Ti substituting for Mo in free-standing monolayer 2H-MoS<sub>2</sub> / r2SCAN+rVV10 (remark: a lower bound, as the guest's own compounds aren't counted; not checked against measurements) / formation energy when neutral (Mo-rich, with Ti from hcp Ti): -0.21 eV / formation energy when neutral (S-rich, with Ti from hcp Ti): -2.99 eV
(OH)_Te in free-standing monolayer 2H-MoTe<sub>2</sub> / HSE06 (remark: the same atoms are lower as another defect; a lower bound, as the guest's own compounds aren't counted; not checked against measurements) / formation energy when neutral (Mo-rich, with O from O2 gas and H from H2 gas): -1.30 eV / formation energy when neutral (Te-rich, with O from O2 gas and H from H2 gas): -0.80 eV
free-standing 1T-PtSe<sub>2</sub> monolayer with La at the Pt site / HSE06 (remark: a hybrid suits the metal reservoir poorly; a lower bound, as the guest's own compounds aren't counted; not checked against measurements) / formation energy when neutral (Pt-rich, with La from double-hcp La): -2.28 eV / formation energy when neutral (Se-rich, with La from double-hcp La): -3.83 eV
(O<sub>2</sub>)_Se in free-standing monolayer 2H-WSe<sub>2</sub> / r2SCAN+rVV10 (remark: a lower bound, as the guest's own compounds aren't counted; not checked against measurements) / formation energy when neutral (W-rich, with O from O2 gas): -2.99 eV / formation energy when neutral (Se-rich, with O from O2 gas): -2.18 eV